formula & space group & system & theory & remark & result \\
\hline
B20 MnSi & P213 & +2.25% biaxial strain in the (001) plane, other dimensions held & PET-OMat-S (machine-learned potential) & - & strain energy Es 13.36 meV atom⁻¹; average of the two in-plane principal stresses (tension taken as positive) 7.826 GPa \\
gallium nitride (GaN) & - & +1.2% strain applied along the [1-100] axis & r2SCAN & - & strain energy Es 1.440 meV atom⁻¹; uniaxial stress (tension positive) 3.537 GPa \\
Sr5MgO6 & C2/m, no. 12 & biaxially strained by +2% in the (100) plane & LDA & - & strain energy Es 7.781 meV atom⁻¹; average of the two in-plane principal stresses (tension taken as positive) 3.980 GPa \\
rutile tin dioxide & P4_2/mnm, no. 136 & biaxially strained by +3% in the (100) plane & r2SCAN & - & strain energy Es 18.92 meV atom⁻¹; average of the two in-plane principal stresses (tension taken as positive) 8.243 GPa \\
hexagonal InGaO3 & P6_3/mmc, no. 194 & under +2.25% shear between [0001] and [11-20] & PET-OMat-S (machine-learned potential) & - & strain energy Es 1.658 meV atom⁻¹; shear stress σs 1.964 GPa \\
BeAl2Te3Se & P1, no. 1 & -1.5% strain applied along the [100] axis & PBEsol & - & strain energy Es 0.763 meV atom⁻¹; uniaxial stress (tension positive) -0.602 GPa \\
full-Heusler NbFe2Al & - & ε_biax = +2% in the (110) plane, all other strains zero & PBEsol & - & strain energy Es 15.38 meV atom⁻¹; average of the two in-plane principal stresses (tension taken as positive) 9.909 GPa \\
BC8 silicon & - & biaxially strained by -3% in the (001) plane & PET-OMat-S (machine-learned potential) & - & strain energy Es 19.07 meV atom⁻¹; average of the two in-plane principal stresses (tension taken as positive) -5.620 GPa \\
rhombohedral boron nitride & - & uniaxial ε_[11-20] = +3%, ε⊥ = 0 & r2SCAN+rVV10 & - & strain energy Es 21.53 meV atom⁻¹; uniaxial stress (tension positive) 25.94 GPa \\
orthorhombic lanthanum scandate & Pnma, no. 62 & biaxially strained by +1.6% in the (001) plane & r2SCAN+SOC & - & strain energy Es 5.587 meV atom⁻¹; average of the two in-plane principal stresses (tension taken as positive) 4.111 GPa \\
InAlSb2 & P3m1 & -2.25% biaxial strain in the (0001) plane, other dimensions held & N12 & - & strain energy Es 12.37 meV atom⁻¹; average of the two in-plane principal stresses (tension taken as positive) -2.900 GPa \\
CsRb2BiF6 & R3, no. 146 & biaxially strained by +1% in the (0001) plane & GAM & - & strain energy Es 0.517 meV atom⁻¹; average of the two in-plane principal stresses (tension taken as positive) 0.431 GPa \\
CaAl2C2 & P-3m1 & -3.6% biaxial strain in the (0001) plane & PBEsol & - & strain energy Es 40.61 meV atom⁻¹; average of the two in-plane principal stresses (tension taken as positive) -14.94 GPa \\
zinc telluride (ZnTe) & P6_422, no. 181 & ε_biax = +2.4% in the (11-20) plane, all other strains zero & WC & - & strain energy Es 13.10 meV atom⁻¹; average of the two in-plane principal stresses (tension taken as positive) 3.359 GPa \\
CdZn3S3Te & Cm & +3% uniaxial strain along [100] & PET-OMAD-S (machine-learned potential) & - & strain energy Es 4.488 meV atom⁻¹; uniaxial stress (tension positive) 2.122 GPa \\
Na2Bi2O2SSe & P4mm, no. 99 & +0.75% strain applied along the [001] axis & r2SCAN & - & strain energy Es 0.261 meV atom⁻¹; uniaxial stress (tension positive) 0.578 GPa \\
Li3ClI2 & Imm2, no. 44 & biaxially strained by -1.5% in the (001) plane & PBEsol & - & strain energy Es 0.613 meV atom⁻¹; average of the two in-plane principal stresses (tension taken as positive) -0.245 GPa \\
Cs2CoS2F & P-3m1, no. 164 & +1.5% strain applied along the [0001] axis & PBEsol & - & strain energy Es 1.315 meV atom⁻¹; uniaxial stress (tension positive) 1.335 GPa \\
Mg2Cd3SSe4 & R3m & -1.5% biaxial strain in the (0001) plane & PBEsol & - & strain energy Es 3.291 meV atom⁻¹; average of the two in-plane principal stresses (tension taken as positive) -1.328 GPa \\
scheelite-type barium molybdate & I4_1/a, no. 88 & biaxially strained by +0.75% in the (001) plane & vdW-DF & - & strain energy Es 0.559 meV atom⁻¹; average of the two in-plane principal stresses (tension taken as positive) 0.654 GPa \\
SrCa3O4 & Pm-3m, no. 221 & biaxially strained by +3% in the (001) plane & PBEsol & - & strain energy Es 16.78 meV atom⁻¹; average of the two in-plane principal stresses (tension taken as positive) 5.927 GPa \\
Fe2CrCSn & P4/mmm & +3% uniaxial strain along [001] & HSE06 & doubtful & strain energy Es 3.630 meV atom⁻¹; uniaxial stress (tension positive) 2.912 GPa \\
half-Heusler TiPtGe & F-43m & +3% biaxial strain in the (110) plane, other dimensions held & PET-MAD-S 1.6 (machine-learned potential) & - & strain energy Es 32.51 meV atom⁻¹; average of the two in-plane principal stresses (tension taken as positive) 9.179 GPa \\
Sr2Ir2AlSi & P4mm, no. 99 & biaxially strained by -4.5% in the (001) plane & MACE-MPA-0 (machine-learned potential) & - & strain energy Es 41.21 meV atom⁻¹; average of the two in-plane principal stresses (tension taken as positive) -5.638 GPa \\